Computed values

According to HSE06, AgAlClBr3 in P1 has an electron effective mass m* of 0.43 m_0.